Simulation summary

Task: estimate the DFT-PBE result for Li13Sn5 (P-3m1, trigonal).
Answer: ρ 3.49 g/cm^3, energy above the lowest-energy combination of other phases -1 meV/atom, E_coh per atom 2.45 eV per atom and total density of states (TDOS) at EF 0.18 per eV per atom
In the lab, Li13Sn5 (P-3m1) shows a density of 3.46 g/cm³.